c-Si, Ge interstitial, charge +1, spin 1/2, about C3v symmetry, nucleus: Si with 4 Si at 2.35 to 2.41 Å, 2.97 Å from the atom with the most spin, mean of 3 alike; DD-PBE0 on HSE06 geometries (remark: this charge is never the stable one; probably depends on the cell's size; the isotropic part lacks core polarization); ²⁹Si a_iso: -12.6 MHz; anisotropic ²⁹Si hyperfine constant b (A∥ = a + 2b): -0.96 MHz
4H-SiC (space group P63mc), Cl on C's site next to interstitial H, 4H polytype, charge -1, spin 1/2, on the hexagonal site of C, about C1 symmetry, nucleus: Si with 4 C at 1.88 to 1.89 Å, 2.65 Å from the atom with the most spin; r2SCAN on HSE06 geometries (remark: the isotropic part lacks core polarization); ²⁹Si a_iso: -28.4 MHz; anisotropic ²⁹Si hyperfine constant b (A∥ = a + 2b): -1.07 MHz
β-Si₃N₄, pair made of a substitutional C impurity at the N site and a substitutional B impurity at the Si site, charge -1, spin 1/2, on the N site with 3 Si at a mean 1.73 Å, about Cs symmetry, nucleus: Si with 3 N at 1.74 to 1.76 Å and 1 C at 1.82 Å, 1.82 Å from the atom with the most spin, mean of 2 alike; PBEsol on HSE06 geometries (remark: the isotropic part lacks core polarization); ²⁹Si a_iso: 35.0 MHz; anisotropic ²⁹Si hyperfine constant b (A∥ = a + 2b): -2.13 MHz
alpha-quartz SiO2 (space group P3221), C on O's site next to Mg on Si's site, charge 0, spin 1, about C1 symmetry, nucleus: Si with 3 O at 1.62 Å and 1 C at 1.84 Å, 1.84 Å from the atom with the most spin; HSE (remark: the ground state is unsure; the isotropic part lacks core polarization); ²⁹Si a_iso: -19.0 MHz; anisotropic ²⁹Si hyperfine constant b (A∥ = a + 2b): -3.49 MHz